compound  space group  system  expt.  method  remark  ΔE_f [eV]
Cu3NiO(PO4)2  #14  neutral P vacancy, site 4e at 0.03 0.16 0.86, P-rich  -  r²SCAN+U  -  11.46
HfTiN2  P4/mmm  neutral Ti vacancy, Ti-rich  -  r²SCAN  -  1.81
Hg2ZnS3  P3m1  neutral Zn vacancy, Zn-rich  -  r²SCAN  -  3.34
Ca6AgAu2  #71  neutral Ca vacancy, site 8l at 0 0.19 0.25, Ca-rich  -  r²SCAN  -  1.17
Sn7GeO16  #71  neutral O vacancy, site 4f at 0.21 0.5 0, O-rich  -  r²SCAN  -  4.04
Cd2OS  #122  neutral O vacancy, O-rich  -  r²SCAN  -  2.98
Ba3CaIr2O9  #15  neutral Ir vacancy, Ir-rich  -  r²SCAN  -  5.48
Y3Rh3Ga8  #71  neutral Rh vacancy, site 2d at 0.5 0 0.5, Rh-rich  -  r²SCAN  -  1.69
Ca3Zn3Te2O12 garnet  -  neutral Ca vacancy, Ca-rich  -  r²SCAN  -  10.88
A15 Ta3Sn  -  neutral Sn vacancy, Sn-rich  -  r²SCAN  ends as Ta on Sn's site beside a vacancy of Ta  2.52
Au3Zn  #64  neutral Zn vacancy, Zn-rich  -  r²SCAN  -  0.80
Ge(SO4)2  C2/c  neutral Ge vacancy, Ge-rich  -  r²SCAN+rVV10  -  8.55
BaYMn2O5  #129  neutral O vacancy, site 8j at 0.01 0.01 0.68, O-rich  -  r²SCAN+U  -  4.20
Ba2AgZn4Ga3  #115  neutral Ag vacancy, Ag-rich  -  r²SCAN  -  0.55
Dy(SeO3)Cl  #62  neutral Dy vacancy, Dy-rich  -  r²SCAN  -  14.79
gamma-yttrium pyrosilicate  -  neutral O vacancy, site 2a at 0 0 0, O-rich  -  r²SCAN  -  6.07
hexagonal barium titanium selenide  -  neutral Ba vacancy, Ba-rich  -  r²SCAN+rVV10  Another defect let the crystal relax to a form that is 11 meV per atom lower, so the crystal is unstable at 0 K, and these numbers are for the undistorted form  6.51
Sc3MnAl3Si2  #189  neutral Sc vacancy, Sc-rich  -  r²SCAN  -  3.29
Dy2O3  P-3m1  neutral O vacancy, site 1a at 0 0 0, O-rich  -  r²SCAN  -  6.74
Ba2Y(CO3)2F3  #60  neutral C vacancy, C-rich  -  r²SCAN  -  6.83
E-Mg3Cr2Al18  -  neutral Cr vacancy, Cr-rich  -  r²SCAN  -  1.64
simple cubic bismuth  #221  neutral monovacancy, Bi-rich  Bi (rhombohedral, R-3m): vacancy formation energy = 0.35 eV  r²SCAN+rVV10  -  0.84
BiS2 (bismuth disulfide)  #12  neutral S vacancy, site 4i at 0.42 0 0.47, S-rich  -  r²SCAN+rVV10  -  0.66
SmMoO4Cl  #12  neutral Cl vacancy, Cl-rich  -  r²SCAN  -  3.16
CaC2 (calcium acetylide)  #139  neutral Ca vacancy, Ca-rich  -  r²SCAN  -  4.33
AgZnF3  R-3  neutral Ag vacancy, Ag-rich  -  r²SCAN  -  1.33
CePd2Sn2  #11  neutral Ce vacancy, Ce-rich  -  r²SCAN  -  3.89
SrTiGeO5  P21/c  neutral Ti vacancy, Ti-rich  -  r²SCAN  -  14.61
Sr2LaAgSe4  #10  neutral Ag vacancy, Ag-rich  -  r²SCAN+rVV10  -  0.89
beta-gallium(II) selenide  #194  neutral Se vacancy, Se-rich  -  r²SCAN+rVV10  -  3.19
LaRuSn3  #223  neutral Ru vacancy, Ru-rich  -  r²SCAN  -  1.33
tetragonal magnesium orthotitanate  -  neutral O vacancy, site 8d at 0.26 0.48 0.98, O-rich  -  r²SCAN  -  6.55